A top Al atom (originally bonded to 3 O and 3 F) carrying 1 OCH3 (the surface has 1 F fewer) on fluorinated α-Al2O3(0001), with 15.3 F per nm² (1.37 nm² cell) was studied in r2SCAN+rVV10, where its atomic charge of Al from Bader analysis equals 2.61 e, its total ligand charge from Bader analysis equals -0.84 e, its outward displacement Δz of the aluminum atom equals 0.01 Å, its shortest bond distance from the Al atom to the surface equals 1.77 Å and its number of unbroken bonds between the Al atom and the surface equals 5. The etch step *RuF3 + *F → RuF4(g) (the Ru is an adatom, and takes F from the terrace) on Ru(0001) whose terrace holds 1.0 F atoms per nm² (in-plane supercell area: 1.01 nm2) was studied in r2SCAN+rVV10 (remark: not checked against measurements; the open-shell product is less sure), where its ΔE_rxn (to separated products) equals 4.55 eV. The reaction O-H* + HfCp2Cl2 → O-Hf(C5H5)2Cl* + HCl (HfCp2Cl2 = dichlorobis(cyclopentadienyl)hafnium) on β-phase Si3N4(0001) covered by 6.0 OH and 6.0 NH per nm² (1.50 nm² periodic slab model) was studied in rev-vdW-DF2//r2SCAN+rVV10 (remark: not checked against measurements; the slab has a lower form), where its reaction energy to the adsorbed products, relative to the separated reactants equals -0.16 eV, its reaction energy from the separated reactants to the separated products equals 0.18 eV, its ΔEr for non-interacting reactants going to non-interacting products, with the surface annealed equals -0.19 eV and its byproduct desorption energy, E_des equals 0.35 eV. polar o-ZrO2 with 3.12% of the cations replaced by Ba and 1.56% of the O sites left vacant as compensation ((001) film, equibiaxial strain +3%, one SQS realization, cell contents Zr31BaO63) was studied in r2SCAN+rVV10, where its CN_eff(Ba) equals 7.0, its average bond length of Ba equals 2.629 Å, its CN_eff(Zr) equals 6.2, its average bond length of Zr equals 2.150 Å, its CN_eff(O) equals 3.1 and its average bond length of O equals 2.152 Å. breakdown of Co(CO)3(NO) already adsorbed on cobalt (0001) into Co(CO)3* and NO* was studied in optB88-vdW//rev-vdW-DF2 (remark: this method puts whole depositions too far uphill; a ligand is bound by another atom than usual), where its reaction energy with each species adsorbed separately equals -0.20 eV. an isolated pair of neutral Se and Au atoms (lowest electronic state found, relative to the separate atoms) was studied in scalar-relativistic ωB97M-V (remark: not checked against measurements), where its interatomic potential at 1.4 Å equals 32.40 eV, its interatomic potential at 1.5 Å equals 19.42 eV, its interatomic potential at 1.6 Å equals 11.05 eV, its interatomic potential at 1.8 Å equals 2.260 eV, its interatomic potential at 2 Å equals -1.137 eV and its interatomic potential at 2.2 Å equals -2.202 eV. Within GGA-PBEsol, antipolar orthorhombic (Pbca) HfO2 with Ce on 12.5% of the cation sites, with the dopants filling adjacent cation planes in turn, normal to the polar phase's a axis (unstrained Hf28Ce4O64 supercell) (remark: not checked against measurements) is found to have a ΔE relative to the polar Pca2_1 phase of -10.9 meV per formula unit. Within transition-state theory on r2SCAN+rVV10, the reaction MoCl5 → MoCl4* + Cl* at a full inhibitor layer of butyltrihydroxysilane (bound by Si(nBu)(OH)3 → SiC4H11O3* + ½ H2; 5.6 per nm²) on pristine TiN(100) (1.78 nm² periodic slab, gas held at 10 Pa) (remark: not checked against measurements; a surface atom is drawn up, over an unknown barrier; from a constrained structure, not a true saddle; the adsorbed precursor is ionized, so this holds only at about one per cell; the final products' energy is unknown; with estimated vibrations) is found to have a log10(r_net / s⁻¹) per site at 250 °C, competing reactions neglected of -41.7, a log10(r_net / s⁻¹) per site at 400 °C, competing reactions neglected of -32.9 and a log10(r_net / s⁻¹) per site at 550 °C, competing reactions neglected of -27.3. The band of the Si-O stretch of OH bonded to Si (mixed with the motion of the slab's own bonds; one mode per cell) at the reacting site after the step Mo(CO)6 → Mo(CO)5* + CO on α-cristobalite SiO2(101) with 4.9 single silanols per nm² (1.6 nm² cell) was studied in r2SCAN+rVV10 (remark: the product may have lower forms), where its average length of the stretching bonds equals 1.618 Å, its interatomic force constant along the bond axis, from the Cartesian Hessian equals 28.3 eV/Å² and its contribution of the assigned motion to the band equals 65 %. Zr_N in freestanding 1L ZrNCl (β phase) was studied in r2SCAN+rVV10 (remark: a shallow level, mostly set by the cell's size; depends on the cell's size; the same atoms are lower as another defect; such values missed their lab check), where its (0/+1) thermodynamic transition level above the valence band edge equals 1.88 eV, its (0/+1) thermodynamic transition level below the conduction band edge equals 0.31 eV and its (+1/0) charge transition level relative to the vacuum level equals -5.07 eV. Within r²SCAN, interstitial H at the coincidence interface of B20 CoSi(001) with N-terminated TiN(111) (most stable site, one solute atom per 1.15 nm², matched at 6:15 surface cells, rotated by 0°, TiN strained by 1.5% and -2.4%) (remark: an idealized interface, with no sites tried inside the TiN; may not be fully relaxed; the host has moments that may be an artifact; the interface was relaxed in a higher electronic state) is found to have a minimum H-N distance from the solute of 1.05 Å, an atoms-in-molecules (AIM) charge of the H solute atom of 0.34 e and a V_Voronoi of the H solute of 8.2 Å3. Within r²SCAN, an O atom (bonded to 1 In, 1 Ga and 2 Zn; 3.17 Å from the defect) at an O vacancy (charge +2; the missing O was bonded to 2 In, 1 Ga and 1 Zn; nearest metals Zn at 2.5 Å, In at 2.5 Å, Ga at 2.7 Å, In at 2.8 Å and Zn at 3.1 Å) in InGaZnO4 in the amorphous phase (remark: such values missed their lab check; a learned potential made the glass) is found to have an electric quadrupole coupling constant C_Q of the O-17 nucleus of 3.34 MHz and a quadrupole asymmetry parameter η of 0.28. The reaction [C5H7O2]* + Hf(OtBu)4 → OtBu* + [C5H7O2]Hf(OtBu)3* (Hf(OtBu)4 = tetrakis(tert-butoxo)hafnium) at a full inhibitor layer of acetylacetone (enol) (bound by Hacac + OH* → C5H7O2* + H2O; 3.3 per nm²), less one molecule per cell, on amorphous HfO2 surface with an OH density of 6.7 nm⁻² (1.19 nm² periodic slab model) was studied in r2SCAN+rVV10 (remark: not checked against measurements; one patch of a glass that a learned potential made), where its reaction energy to the adsorbed products, relative to the separated reactants equals 0.11 eV. Within DD-r2SCAN, Ge on Y's site in cubic Y2O3 in Ia-3 (in its lowest form at each charge) (remark: not checked against measurements) is found to have a lowest principal value of the elastic dipole tensor for q = +1, EF = E_VBM (positive = expansive) of -12.1 eV, an intermediate principal value of the elastic dipole tensor (positive = expansive) for charge state +1, Fermi level at the VBM of -12.1 eV and a largest principal elastic dipole component, q = +1, Fermi level referenced to and set at the VBM (positive sign for lattice dilation) of -6.7 eV. Within r2SCAN+rVV10, SiMe3(OEt) adsorbed on Mo(110), with half a layer of O in threefold hollows (2×1) (molecularly adsorbed at 0.89 per nm²) (remark: not checked against measurements; at best metastable, as a reacted form is lower in r2SCAN+rVV10) is found to have an adsorption energy E_ads (negative = exothermic) of -0.91 eV. Within B2GP-PLYP-D3(BJ)//ωB97X-D3(BJ), dissociative ionization of gas-phase TeCl(SH) by electron impact to give Te(SH)⁺ + Cl + 2e⁻ (remark: not checked against measurements; a ground state's spin is unsure) is found to have a reaction threshold energy from thermochemistry at 0 K of 10.99 eV. the reaction CHNH2* → CNH2* + H* on Si-terminated NbSi2(10-12) was studied in harmonic transition-state theory on rev-vdW-DF2 (remark: this method missed its lab check on barriers; the surface itself rearranges), where its log10 kf(200 °C) in s⁻¹ equals 6.6, its log10 kf(300 °C) in s⁻¹ equals 7.8, its log10 kf(400 °C) in s⁻¹ equals 8.6 and its log10 of the site-normalized backward rate constant in s⁻¹ at unit coverages, 300 °C equals 6.3. Within HSE06 on r2SCAN geometries, cubic SiC (3C, F-43m) with 6.25% of the silicon atoms replaced by tellurium (3.0×10²¹ cm⁻³) (neutral dopants arranged periodically, fixed undoped r2SCAN cell, without spin-orbit interaction) (remark: not checked against measurements) is found to have a shift of the valence band maximum on doping, referenced to the host atomic cores of -0.209 eV, a Bloch spectral weight of the VB edge of 97 %, a Te-projected weight of the valence-band edge of 1.9 %, a ΔE_CBM (doped minus undoped, host cores aligned) of -0.491 eV, a retained spectral weight at the conduction band minimum (CBM) of 97 % and a Te contribution to the conduction band minimum of 18 %. Within RPBE on rescaled r2SCAN geometries, the F_Al–F_Al pair (both F atoms off-center) in aluminum in Fm-3m (supercell with 108 lattice sites) (remark: not checked against measurements; takes r2SCAN's k-mesh correction, which is too large for this functional; may include binding to the vacancy beside F; the two sharing one site, which wasn't tried, may be lower; the interaction reaches far, so further shells and periodic images may matter; only an order of magnitude, with no vibrational entropy) is found to have a log₁₀ K_pair at 100 °C (dilute-limit equilibrium ratio of pair concentration to the product of isolated-solute concentrations, all per host atom) of 12.8 and a log₁₀ K_pair at 400 °C (dilute-limit equilibrium ratio of pair concentration to the product of isolated-solute concentrations, all per host atom) of 6.7. Within r2SCAN + SOC + Boltzmann transport with a constant mean free path, LaMgSi2 in I41/amd (r2SCAN-relaxed structure) (remark: not checked against measurements) is found to have a three-axis average of the transverse orbital MR at a field-mean free path product of 100 T nm of 3.5 %, a three-axis average of the transverse orbital MR at a field-mean free path product of 1000 T nm of 70 %, a longitudinal orbital magnetoresistance Δρ/ρ at Bℓ = 100 T nm, averaged over three axes of 1.2 % and a longitudinal orbital magnetoresistance Δρ/ρ at Bℓ = 1000 T nm, averaged over three axes of 15 %. aqueous-phase [Zr(NH2O)(OH)(H2O)5]2+ (dodecahedral, singlet, ligand bound by 1 O on N and 1 amine N; ligand, in any protonation state: hydroxylamine) was studied in ωB97M-V/SMD//B3LYP-D4 with 12 explicit outer waters, where its Σq_IAO(outer H2O) equals 0.53 e. Within r2SCAN+rVV10, a freestanding ZrO2 membrane with (111) faces and 5 cation layers, derived from the polar oIII polymorph (Pca2_1) (polar c axis, Cl⁻ adsorption on the positive face and H⁺ adsorption on the negative face, 1 of each per 46 Å² surface cell) (remark: the same calculation in HSE06 missed its lab check; sensitive to the arrangement of H; the k-mesh can miss a band edge) is found to have a depth of the bulk valence band maximum below the vacuum level of the positive polar face of 7.75 eV and an IE from the bulk valence band edge (P⁻ face) of 6.47 eV. An ordered monolayer of the phosphonic acid C6H7O3P (R-PO(OH)2 → RPO3* + H2, R = phenyl) on bare W(110) (4.04 molecules per nm², 2 per cell) was studied in rev-vdW-DF2, where its mean count of surface attachment bonds equals 3 per molecule and its average length of the bonds between the molecule's oxygen and surface tungsten equals 2.06 Å. Within RPBE//rev-vdW-DF2, the reaction Co(PF3)2* → Co(PF3)* + PF3* on Si-terminated CoSi2(111) (remark: this method puts whole depositions too far uphill) is found to have a reaction energy with each species adsorbed separately of -0.87 eV.